Simulation summary

r²SCAN run on amorphous InGaZnO_x (In/Ga/Zn molar ratio 3/2/1), O atom (bonded to 3 In and 1 Zn; 3.81 Å from the defect) at an O vacancy (charge 0; the missing O was bonded to 2 In and 2 Ga; nearest metals In at 2.1 Å, In at 2.1 Å, Ga at 2.1 Å, Ga at 2.4 Å and In at 3.5 Å) (remark: not checked against measurements; a learned potential made the glass; with the core hole its sign may differ) finished: O 1s XPS binding energy shift (initial-state approximation) referenced to the mean of all O sites in the defect-free film = -0.36 eV, O 1s binding energy shift in the initial-state approximation, relative to the same atom without the defect = -0.20 eV
rev-vdW-DF2 run on the reaction SiHBr2* → SiHBr* + Br* on Si-terminated TiSi(210) (axes b < c < a) (remark: this method missed its lab check) finished: transition-state energy relative to the adsorbed reactant = 0.09 eV
RPBE on r2SCAN+rVV10 geometries run on polar Pca2_1 Hf₀.₅Zr₀.₅O₂(001) slab between the Ti faces of two TiN(111) electrodes shorted together, 8 cation planes thick, ordered alloy, rock-salt TiN strained to fit the film, abrupt single-domain model, polarization counted from cubic fluorite, with 1/2 O removed for each outermost cation at its top interface, polarized away from the top interface (remark: not checked against measurements; the film became distorted at an interface) finished: internal electric field along the film normal (positive along the polarization) = -2.7 MV/cm
ωB97M-V//r2SCAN+rVV10 run on B₂H₆ adsorption on fluorinated monoclinic HfO₂(001), bridging F coverage 7.6 nm⁻², coverage 0.95 per nm², reacted: 1 of its B on 1 O, 1 of its B on 1 Hf, 1 of its H on 1 Hf, rearranged, and in the adsorbate 1 B-H bond opened (remark: not checked against measurements; one of several forms of this termination; the surface is metastable, as it has a lower form; other products may be lower) finished: reactive adsorption energy from the gas (negative if exothermic) = -0.95 eV
GGA-PBEsol run on B (interstitial) at the MoSi₂(110)∥SiC(111) coincidence interface (tetragonal MoSi₂, Si-terminated 3C-SiC), 1 solute per 0.71 nm², 4:9 surface unit cell match, twist angle 0.1°, SiC strain -2% and -2.3% (remark: the same calculation in r2SCAN missed its lab check; an idealized interface, with no sites tried inside the SiC; a lower, rearranged form isn't counted; includes a transfer of charge that parted faces wouldn't have) finished: Rice-Wang change in cleavage work per impurity atom (negative when embrittling), impurity left on the SiC side of the cleaved interface = -1.57 eV
r2SCAN+rVV10//rev-vdW-DF2 run on surface ring cyclo[CCHCHCHCH] on Si-terminated IrSi(011) (in the setting with b < a < c) (remark: the same calculation in rev-vdW-DF2 missed its lab check) finished: E_form using CH₄ gas and H₂ gas as references = 6.03 eV
r²SCAN run on HfZrO4 (P-1), Na on Hf's site, an ordered alloy (remark: this charge state isn't settled) finished: d_min(Na–O), q = +1 = 2.05 Å, off-center displacement of Na (charge state +1) = 0.68 Å, d_min(Na–O), q = -1 = 2.20 Å, off-center displacement of Na (charge state -1) = 0.16 Å, d_min(Na–O), q = -2 = 2.20 Å, off-center displacement of Na (charge state -2) = 0.06 Å
r²SCAN run on zinc-blende Al₀.₇₅Sc₀.₂₅N doped with 18.8% Ca on the cation sublattice and compensated by 6.25% vacancies on the N sublattice, unstressed, disorder represented by a single Al₂₇Sc₁₂Ca₉N₄₅ quasirandom cell (remark: not checked against measurements) finished: total energy relative to the wurtzite structure = 97.5 meV per formula unit